Calculated properties

* LiHgPO4 (P-421m, No. 113): DFT (r2SCAN) mean Bader charge (Li) 0.90 e, mean Bader charge (Hg) 1.20 e, mean Bader charge (P) 3.86 e, mean Bader charge (O) -1.49 e
* Sc2NiCu (P4/mmm): DFT (r2SCAN) mean Bader charge (Sc) 1.49 e, mean Bader charge (Ni) -1.56 e, mean Bader charge (Cu) -1.42 e
* C20H18N4O4 (P-1, No. 2): r²SCAN+rVV10 mean Bader charge (C) 0.42 e, mean Bader charge (H) 0.08 e, mean Bader charge (O) -1.20 e, mean Bader charge (N) -1.27 e
* YTi2Ge2 (I4/mmm): DFT (r2SCAN) mean Bader charge (Y) 1.67 e, mean Bader charge (Ti) 0.95 e, mean Bader charge (Ge) -1.79 e
* Sr6Se5 (C2/m, No. 12): r²SCAN+rVV10 mean Bader charge (Sr) 1.43 e, mean Bader charge (Se) -1.54 e
* ZrCo6Zn5 (Cmmm, No. 65): DFT (r2SCAN) mean Bader charge (Zr) 1.41 e, mean Bader charge (Co) -0.27 e, mean Bader charge (Zn) 0.04 e
* NaPbCrF6 (P-31c, No. 163): r²SCAN+U mean Bader charge (Na) 0.90 e, mean Bader charge (Pb) 1.67 e, mean Bader charge (Cr) 2.05 e, mean Bader charge (F) -0.77 e
* La2Au3Zn4Sn (P-4m2, No. 115): DFT (r2SCAN) mean Bader charge (La) 1.63 e, mean Bader charge (Au) -1.19 e, mean Bader charge (Zn) 0.12 e, mean Bader charge (Sn) -0.16 e
* Nb6FeSn (Pm-3, No. 200): DFT (r2SCAN) mean Bader charge (Nb) 0.29 e, mean Bader charge (Fe) -0.67 e, mean Bader charge (Sn) -1.06 e
* Sc3Zn3Ga (Imm2, No. 44): DFT (r2SCAN) mean Bader charge (Sc) 1.41 e, mean Bader charge (Zn) -1.09 e, mean Bader charge (Ga) -0.97 e
* AgCu2AlSe4 (I-42m, No. 121): DFT (r2SCAN) mean Bader charge (Ag) 0.36 e, mean Bader charge (Cu) 0.51 e, mean Bader charge (Al) 2.19 e, mean Bader charge (Se) -0.89 e
* CsAgVBr6 (C2, No. 5): r²SCAN+U+rVV10 mean Bader charge (Cs) 0.87 e, mean Bader charge (Ag) 0.67 e, mean Bader charge (V) 1.64 e, mean Bader charge (Br) -0.53 e
* ScMgAu2 (Fm-3m, No. 225): DFT (r2SCAN) mean Bader charge (Sc) 1.66 e, mean Bader charge (Mg) 1.60 e, mean Bader charge (Au) -1.63 e
* YPd6Au5 (Cmmm, No. 65): DFT (r2SCAN) mean Bader charge (Y) 1.78 e, mean Bader charge (Pd) -0.11 e, mean Bader charge (Au) -0.22 e
* ordered Cs0.5Li0.5YTe2 (Cmcm, No. 63): r²SCAN+rVV10 mean Bader charge (Cs) 0.75 e, mean Bader charge (Li) 0.86 e, mean Bader charge (Y) 1.88 e, mean Bader charge (Te) -1.35 e
* SrAs2S4 (Cc): r²SCAN+rVV10 mean Bader charge (Sr) 1.58 e, mean Bader charge (As) 0.89 e, mean Bader charge (S) -0.84 e
* CaMg5Rh6 (Immm, No. 71): DFT (r2SCAN) mean Bader charge (Ca) 1.21 e, mean Bader charge (Mg) 1.58 e, mean Bader charge (Rh) -1.52 e
* CePd2Ga2 (P4/nmm, No. 129): DFT (r2SCAN) mean Bader charge (Ce) 1.59 e, mean Bader charge (Pd) -0.95 e, mean Bader charge (Ga) 0.15 e
* Zr4RhAg (Cmmm): DFT (r2SCAN) mean Bader charge (Rh) -1.82 e, mean Bader charge (Ag) -1.17 e
* RbKZnPb (Amm2, No. 38): DFT (r2SCAN) mean Bader charge (Rb) 0.69 e, mean Bader charge (K) 0.73 e, mean Bader charge (Zn) -0.23 e, mean Bader charge (Pb) -1.19 e
* CoGaGe (F-43m, No. 216): DFT (r2SCAN) mean Bader charge (Co) -0.48 e, mean Bader charge (Ga) 0.46 e, mean Bader charge (Ge) 0.02 e
* Mg2Pd5Au (Pbam, No. 55): DFT (r2SCAN) mean Bader charge (Mg) 1.63 e, mean Bader charge (Pd) -0.52 e, mean Bader charge (Au) -0.66 e
* ZrCu3Zn (P21/m, No. 11): DFT (r2SCAN) mean Bader charge (Zr) 1.58 e, mean Bader charge (Cu) -0.53 e, mean Bader charge (Zn) -0.01 e
* AgMg(SeO3)2 (C2/m): DFT (r2SCAN) mean Bader charge (Ag) 0.97 e, mean Bader charge (Mg) 1.78 e, mean Bader charge (Se) 2.03 e, mean Bader charge (O) -1.14 e
* VPdCu (P4/nmm, No. 129): DFT (r2SCAN) mean Bader charge (V) 0.64 e, mean Bader charge (Pd) -0.73 e, mean Bader charge (Cu) 0.08 e
* MnRhPdGe (I-4m2, No. 119): DFT (r2SCAN) mean Bader charge (Mn) 0.91 e, mean Bader charge (Rh) -0.63 e, mean Bader charge (Pd) -0.51 e, mean Bader charge (Ge) 0.23 e
* Cs4Bi2MnCl12 (R-3m, No. 166): r²SCAN+U+rVV10 mean Bader charge (Cs) 0.88 e, mean Bader charge (Bi) 1.71 e, mean Bader charge (Mn) 1.47 e, mean Bader charge (Cl) -0.70 e
* Sr3CuAg (C2/m, No. 12): DFT (r2SCAN) mean Bader charge (Sr) 0.99 e, mean Bader charge (Cu) -1.29 e, mean Bader charge (Ag) -1.70 e
* V5O12 (P21/c, No. 14): r²SCAN+U mean Bader charge (V) 2.34 e, mean Bader charge (O) -0.98 e
* Ra2ScNbO6 (Fm-3m, No. 225): DFT (r2SCAN) mean Bader charge (Ra) 1.61 e, mean Bader charge (Sc) 2.10 e, mean Bader charge (Nb) 2.82 e, mean Bader charge (O) -1.36 e
* IrAt3 (C2/m, No. 12): r²SCAN+rVV10 mean Bader charge (Ir) -0.08 e, mean Bader charge (At) 0.03 e
* Pd2PtZn2 (Cmmm, No. 65): DFT (r2SCAN) mean Bader charge (Pd) -0.27 e, mean Bader charge (Pt) -0.66 e, mean Bader charge (Zn) 0.60 e